Calculated properties

Formula; Symmetry; Theory; Density of states within about 0.2 eV of the Fermi level [states/eV per atom]; Mean Fermi velocity [10⁵ m/s]; Spin polarisation near the Fermi level [%]; Largest spin moment on one atom [μB]
FePdNi; I4mm; r²SCAN+rVV10; 0.699; 4.313; -57.02; 3.135